Q: What does r²SCAN+rVV10 give for Laves phase CsBi2 (Fd-3m, No. 227)?
A: The R(450 nm) is 62 %, the R(550 nm) is 80 %, the R(633 nm) is 88 % and the R(650 nm) is 88 %.

Task: estimate the r²SCAN+rVV10 result for Th6RuTe2 (P-62m).
Answer: R(450 nm) 56 %, R(550 nm) 67 %, R(633 nm) 72 % and R(650 nm) 72 %

Task: estimate the r²SCAN result for Ni6SnSb (Pmm2).
Answer: R(450 nm) 41 %, R(550 nm) 53 %, R(633 nm) 58 % and R(650 nm) 59 %

Task: estimate the r²SCAN result for PdPtCu2 (Cmmm).
Answer: R(450 nm) 55 %, R(550 nm) 59 %, R(633 nm) 66 % and R(650 nm) 66 %

Task: estimate the r²SCAN result for CaPd4ZnSn2 (R-3m, No. 166).
Answer: R(450 nm) 39 %, R(550 nm) 47 %, R(633 nm) 65 % and R(650 nm) 67 %

Task: estimate the r²SCAN result for MgPd2Sb (P4/mmm, No. 123).
Answer: R(450 nm) 44 %, R(550 nm) 48 %, R(633 nm) 58 % and R(650 nm) 60 %

Task: estimate the r²SCAN result for MgMoB4 (P6/mmm).
Answer: R(450 nm) 45 %, R(550 nm) 46 %, R(633 nm) 51 % and R(650 nm) 54 %

Q: What does r²SCAN give for CaRh2B2 (Fddd)?
A: The R(450 nm) is 48 %, the R(550 nm) is 52 %, the R(633 nm) is 47 % and the R(650 nm) is 46 %.

Task: estimate the r²SCAN result for EuPd2P2 (I4/mmm).
Answer: R(450 nm) 38 %, R(550 nm) 45 %, R(633 nm) 44 % and R(650 nm) 43 %

Task: estimate the r²SCAN result for CaRh3Ga2 (P6/mmm).
Answer: R(450 nm) 54 %, R(550 nm) 63 %, R(633 nm) 60 % and R(650 nm) 61 %

Q: What does r²SCAN+rVV10 give for BaAuSe2 (P4mm)?
A: The R(450 nm) is 28 %, the R(550 nm) is 37 %, the R(633 nm) is 36 % and the R(650 nm) is 35 %.

Q: What does r²SCAN give for Sr2Pd4CuGe3 (P-4m2, No. 115)?
A: The R(450 nm) is 46 %, the R(550 nm) is 54 %, the R(633 nm) is 63 % and the R(650 nm) is 64 %.

Q: What does r²SCAN give for CaRhGe2 (Cmcm, No. 63)?
A: The R(450 nm) is 40 %, the R(550 nm) is 40 %, the R(633 nm) is 48 % and the R(650 nm) is 50 %.

Task: estimate the r²SCAN result for Ca2Pt4AlSi3 (P-4m2, No. 115).
Answer: R(450 nm) 45 %, R(550 nm) 59 %, R(633 nm) 65 % and R(650 nm) 66 %

Q: What does r²SCAN give for ZrFeBC (P4/nmm, No. 129)?
A: The R(450 nm) is 48 %, the R(550 nm) is 56 %, the R(633 nm) is 56 % and the R(650 nm) is 56 %.

Q: What does r²SCAN give for YScPd2Al4 (Amm2, No. 38)?
A: The R(450 nm) is 49 %, the R(550 nm) is 55 %, the R(633 nm) is 56 % and the R(650 nm) is 57 %.